r2SCAN predicts that AlGe13C2 (space group P1) (far pair) has a shortest distance between the two Al atoms of 3.639 Å.
HSE06 predicts that InAlGa6Sb8 (space group Pm) (middle pair) has a shortest distance between the two Al atoms of 6.232 Å.
r2SCAN gives Ba₆Cu₃Al₂Ga₁₉ intermetallic (space group P2) (distant dopant pair) a shortest distance between the two Al atoms of 5.163 Å.